WC run on tetragonal LaYAl2O6 [I-42m], +1.6% uniaxial strain along [100] finished: calculated Eg = 3.6 eV
PBEsol run on trigonal Cu2InGaO4 [P-3m1] finished: elastic stiffness coefficient c33 = 419.0 GPa, elastic stiffness coefficient c44 = 22.97 GPa, polycrystalline Poisson's ratio ν (Hill average) = 0.364, polycrystalline longitudinal sound velocity = 5.697 km/s, shear sound speed (polycrystalline) = 2.637 km/s, Debye temperature from elastic constants = 384.0 K
PET-OMat-S (machine-learned potential) run on orthorhombic Co5CuSn2 [Pmm2] finished: bulk modulus B = 141 GPa
PBEsol run on hexagonal NbP [P-6m2] finished: volume per atom = 16 Å³ per atom